According to DFT-PBEsol, a Se atom occupying an O lattice site in monoclinic KNaZnO2 (C2/c, monoclinic) (25% Se) has a calculated widest band gap in the vicinity of the Fermi level of 1.650 eV and a calculated ε(lowest unoccupied) − ε(highest occupied) of 1.650 eV. According to rMS-RPBEl, an Ag atom occupying a Ru lattice site in cubic Mo3Ru (Pm-3n, cubic) (1 in 8) has a density of states N(E) averaged over approximately EF ± 0.4 eV of 1.038 states/eV per atom. At the DFT-PBEsol level, an Al atom occupying a Sn lattice site in tetragonal perovskite SnTiO3 (P4mm, tetragonal) (1 in 8) (remark: doubtful) shows a total spin moment per cell of 0.106 μ_B and a highest spin moment of any atom of 0.011 μ_B. According to DFT-HSE06, Sn substituting for Sb (site 4 of 6) in In2GaSb3 (P3m1) (1 in 18) has a calculated ε(lowest unoccupied) − ε(highest occupied) of 0.000 eV. At the DFT-HSE06 level, the (11-20) surface of rhombohedral La6NbO12 (R-3, rhombohedral) (10.2 Å film) (remark: doubtful: it includes the strain energy of another functional's geometry) shows a surface formation energy of 0.9 J m⁻². At the r²SCAN+rVV10 level, Ca2Pt3Cu (R-3m) shows a density of states N(E) averaged over approximately EF ± 0.4 eV of 0.472 states/eV per atom. At the PET-OMat-S (machine-learned potential) level, the (010) surface of orthorhombic SrRh2B2 (Fddd, orthorhombic) (9.3 Å film) shows a surface formation energy of 1.3 J m⁻². At the DFT-r2SCAN level, the (010) surface of orthorhombic Ti3Sn (5.2 Å film) shows a surface formation energy of 1.7 J m⁻². According to optB88-vdW, monoclinic PdNb2S2Se4 (C2/m, monoclinic) has a density of states N(E) averaged over approximately EF ± 0.2 eV of 0.193 states/eV per atom. According to DFT-HSE06, the (100) surface of orthorhombic Ca3Ag2Zn (Cmmm, orthorhombic) (7.7 Å film) has a calculated energy band gap of 0.0 eV. At the DFT-PBEsol level, rhombohedral SrGe2 (R-3m, rhombohedral) shows a bulk elastic modulus of 51 GPa. According to DFT-PBEsol, Mn substituting for Cd (site 1 of 6) in Cd8S5SeTe2 (Pmm2) (1 in 16) has a total spin moment per cell of 5 μ_B and a highest spin moment of any atom of 4.111 μ_B.